First-principles data

At the DFT-HSE06 level, the (110) surface plane of tetragonal AgSr₂Zn in P4/mmm, no. 123 (8.2 Å thick layer) (remark: doubtful: it includes the strain energy of another functional's geometry) shows a specific surface energy of 0.52 J/m^2.
At the DFT-r2SCAN level, neutral antisite aluminum on the phosphorus sublattice (AlP) in monoclinic Al₂In₂PSb₃ in Pm, no. 6 (32-atom simulation cell, with respect to the elemental phases) (remark: doubtful) shows an energy of formation of 2.04 eV.
At the optPBE-vdW level, neutral antisite titanium on the hafnium sublattice (TiHf) (4-fold site) in monoclinic C₅Hf₂Ti₆ in Cm, no. 8 (26-atom simulation cell, with respect to the elemental phases) (remark: doubtful: it includes the strain energy of another functional's geometry) shows an energy of formation of -0.10 eV.
At the r2SCAN+SOC level, the (010) surface of Ti3Pt2PdZn2Al in Amm2 (19.3 Å film) (remark: doubtful: it includes the strain energy of another functional's geometry) shows a specific surface energy of 2.27 J/m^2.
At the HISS level, a slab cut parallel to the (010) plane of AlCa₂Si (approximately 11 Å thick, indexed in the unit cell of the ordered structure) shows a calculated band gap of 0.00 eV.
At the DFT-HSE06 level, Ni substituting for Pt in Zr4PtAg in P4/mmm (1 in 4) shows an electronic DOS in a window of about ±0.4 eV centered on the Fermi energy of 0.467 states/eV per atom.
According to DFT-HSE06, orthorhombic Al₂HfPd₈ in Immm, no. 71 has an electronic DOS in a window of about ±0.4 eV centered on the Fermi energy of 0.253 states/eV per atom.
At the MACE-MPA-0 (machine-learned potential) level, monoclinic Cd₂InNaS₄ in Cm, no. 8 shows an atomic volume of 26.9 Å³/atom.
According to HISS, orthorhombic BiGeY in Cmcm, no. 63 has an electronic DOS in a window of about ±0.2 eV centered on the Fermi energy of 0.279 states/eV per atom.
At the DFT-HSE06 level, BaMgCu in P4/nmm shows a calculated band gap of 0.00 eV.
According to DFT-HSE06, La substituting for Ba in Ba2SrS3 in P-3m1 (1 in 18) (remark: doubtful: it includes the strain energy of another functional's geometry) has an energy of substitution of 0.24 eV.
At the PBEsol+U level, cubic Cl₆CrLa in Fm3̄m, no. 225 (remark: doubtful) shows a directionally averaged hole effective mass (harmonic mean) of 1.845 mₑ.
According to WC, the (101̄0) surface plane of trigonal strontium phosphide in P3̄m1, no. 164 (17.6 Å thick layer) (remark: doubtful: it includes the strain energy of another functional's geometry) has a specific surface energy of 1.08 J/m^2.
According to MS1, a chlorine dopant on an oxygen site (ClO) in tetragonal Br₄MoO in I4, no. 79 (1/5 substitution) (remark: doubtful: it includes the strain energy of another functional's geometry) has an energy of substitution of 2.14 eV.
At the HISS level, MgNi2Te3 in P6322 shows an electronic DOS in a window of about ±0.4 eV centered on the Fermi energy of 0.374 states/eV per atom and a largest normal-mode wavenumber at the simulation cell's Brillouin-zone center of 287.2 cm^-1.
At the DFT-r2SCAN level, the (101̄0) surface plane of hexagonal AsSe₃Ti₃ in P6₃/m, no. 176 (8.5 Å thick layer) shows a specific surface energy of 0.99 J/m^2.
According to DFT-PBEsol, hexagonal MgMnSe₆Zn₄ in P6̄, no. 174 has a magnetic moment of 0.41 Bohr magnetons per atom.
At the mBEEF level, triclinic K₂Li₂S₄Ti in P1, no. 1 (remark: doubtful: it includes the strain energy of another functional's geometry) shows a heat of formation of -1.46 eV/atom.
According to SOGGA, a neutral nitrogen monovacancy (VN) (site 1 of 5) in triclinic Al₂As₃Ga₆N₅ in P1, no. 1 (simulation box of 32 atoms) has an electronic DOS in a window of about ±0.4 eV centered on the Fermi energy of 0.131 states/eV per atom.
At the r2SCAN+SOC level, neutral antisite titanium on the strontium sublattice (TiSr) (site 2 of 2) in trigonal O₉Sr₃Ta₂Ti in P3̄m1, no. 164 (45-atom simulation cell, with respect to the elemental phases) shows an energy of formation of 4.02 eV.
At the DFT-r2SCAN level, a neutral Sr vacancy in Sr2BiF2 in I4/mmm (25-atom cell, from the pure elements) shows an energy of formation of 4.23 eV.
At the r2SCAN+rVV10 level, a neutral cobalt monovacancy (VCo) in a sheet of cobalt trichloride (simulation box of 32 atoms) (remark: doubtful: the cell isn't fully relaxed) shows a net μ_spin per cell of 7 μ_B and a highest spin moment of any atom of 2.858 μ_B.
At the optB88-vdW level, the (100) surface plane of monoclinic GaIn₆Sn₂ in C2/m, no. 12 (18.6 Å thick layer) (remark: doubtful: it includes the strain energy of another functional's geometry) shows a specific surface energy of 0.48 J/m^2.
According to DFT-r2SCAN, a gold dopant on a palladium site (AuPd) in tetragonal CoPdPt₂ in P4/mmm, no. 123 (1/8 substitution) has an electronic DOS in a window of about ±0.4 eV centered on the Fermi energy of 0.893 states/eV per atom, a spin polarisation in the vicinity of the Fermi level of -39.69 % and a highest spin moment of any atom of 2.255 μ_B.